First-principles data

FeTi4(PO4)6 in #2 by r²SCAN+U → local magnetic moment on Fe 3.56 μ_B
Cs4PuF10 in #87 by DFT-r2SCAN → local magnetic moment on Pu 2.47 μ_B
U4PS3 in #166 by DFT-r2SCAN → local magnetic moment on P -0.09 μ_B, local magnetic moment on S -0.04 μ_B
YbNi4Au in #216 by DFT-r2SCAN → local magnetic moment on Yb 0.53 μ_B, local magnetic moment on Ni 0.49 μ_B
Cs2OsBr6 in #225 by r²SCAN+rVV10 → local magnetic moment on Os 1.29 μ_B, local magnetic moment on Br 0.04 μ_B
Na2CuRhO4 in #10 by DFT-r2SCAN → local magnetic moment on Cu 0.91 μ_B, local magnetic moment on Rh 0.17 μ_B
Eu2MnSbO7 in #74 by r²SCAN+U → local magnetic moment on Mn 3.25 μ_B
Ni2RhCu in #123 by DFT-r2SCAN → local magnetic moment on Ni 0.76 μ_B, local magnetic moment on Rh 0.91 μ_B
FeAmTeO6 in #163 by r²SCAN+U → local magnetic moment on Fe -4.00 μ_B, local magnetic moment on Am 5.44 μ_B, local magnetic moment on O -0.11 μ_B
C20H36Cl2CuN12O8 in #2 by r²SCAN+rVV10 → local magnetic moment on Cu 0.62 μ_B
RbCdFe2Br8 in #12 by r²SCAN+U+rVV10 → local magnetic moment on Fe 3.72 μ_B
Ni6AuZnN2 in #225 by DFT-r2SCAN → local magnetic moment on Ni 0.07 μ_B